We ran r2SCAN meta-GGA on cubic Sn₆SiO₈ in #216 and found that its electron effective mass m* is 0.50 m0.
When rhombohedral Hg₇As₆O₁₈ in #155 is calculated with r2SCAN meta-GGA, the electron effective mass m* is 0.21 m0.
When orthorhombic Si₃P₂ in #74 is calculated with r2SCAN meta-GGA, the electron effective mass m* is 0.32 m0.
When P-AuBr is calculated with r2SCAN meta-GGA, the electron effective mass m* is 0.73 m0.
We ran r2SCAN meta-GGA on Rb2AgPdCl5 in P4/mmm and found that its electron effective mass m* is 0.52 m0.
When Rb3Au3Sb2 in R-3m is calculated with r2SCAN meta-GGA, the electron effective mass m* is 0.39 m0.
We ran r2SCAN+D4 on monoclinic ThTe₂I₂ in #12 and found that its electron effective mass m* is 0.48 m0.
When MnSbS2Cl in Pnma is calculated with r2SCAN+rVV10, the electron effective mass m* is 0.55 m0.
We ran r2SCAN meta-GGA on orthorhombic NaSr₂SbO in #51 and found that its electron effective mass m* is 0.33 m0.
We ran r2SCAN meta-GGA on tetragonal LiPbSeBr in #129 and found that its electron effective mass m* is 0.24 m0.
When Ag2YBiS4 in R-3m is calculated with DFT (PBE), the electron effective mass m* is 0.21 m0.
We ran r2SCAN meta-GGA on orthorhombic LiAl₃CO₃ in #36 and found that its electron effective mass m* is 0.40 m0.
We ran DFT (PBE) on tetragonal LiYO₂ in #141 and found that its electron effective mass m* is 0.49 m0.
When orthorhombic K₃TlF₄ in #42 is calculated with r2SCAN meta-GGA, the electron effective mass m* is 0.95 m0.
We ran r2SCAN+rVV10 on rhombohedral Tl₂Zn₃SeS₄ in #160 and found that its electron effective mass m* is 0.78 m0.
We ran r2SCAN+rVV10 on hexagonal RbBeAs in #194 and found that its electron effective mass m* is 0.39 m0.
When CdSnI4 in R-3m is calculated with r2SCAN meta-GGA, the electron effective mass m* is 0.49 m0.
We ran r2SCAN meta-GGA on rhombohedral AlGeSe in #166 and found that its electron effective mass m* is 0.52 m0.
We ran r2SCAN meta-GGA on tetragonal CsAgCl₂ in #129 and found that its electron effective mass m* is 0.38 m0.
We ran r2SCAN+rVV10 on chalcopyrite ZnSiP₂ in #122 and found that its electron effective mass m* is 0.36 m0. Experiment gives it an electron mass of 0.11 m_e (300 K, Hall effect).
When hexagonal MnS in #194 is calculated with r2SCAN meta-GGA, the electron effective mass m* is 0.71 m0.
We ran r2SCAN meta-GGA on tetragonal KTlSe in #129 and found that its electron effective mass m* is 0.41 m0.
We ran r2SCAN+rVV10 on trigonal TlCrSn₂S₆ in #162 and found that its electron effective mass m* is 0.86 m0.
We ran r2SCAN meta-GGA on calcite-type InBO₃ in #167 and found that its electron effective mass m* is 0.45 m0.
When Ruddlesden-Popper Ba2PbO4 in I4/mmm is calculated with r2SCAN meta-GGA, the electron effective mass m* is 0.48 m0.
When orthorhombic LiSrAs in #62 is calculated with r2SCAN meta-GGA, the electron effective mass m* is 0.49 m0.
When wurtzite MnO is calculated with r2SCAN meta-GGA, the electron effective mass m* is 0.39 m0.
When 1T-Sc₂CCl₂ in #164 is calculated with r2SCAN+D4, the electron effective mass m* is 0.63 m0.
When CaSb2S3I2 in C2/m is calculated with r2SCAN+rVV10, the electron effective mass m* is 0.43 m0.
When CaIr2P2 in P3221 is calculated with r2SCAN+rVV10, the electron effective mass m* is 1.05 m0.
We ran r2SCAN meta-GGA on hexagonal YAgO₂ in #194 and found that its electron effective mass m* is 0.65 m0.
We ran HSE06 with spin-orbit coupling where it matters on cubic Ba₂HfSnO₆ in #225 (carriers: electrons) and found that its electron effective mass m* is 0.37 m0.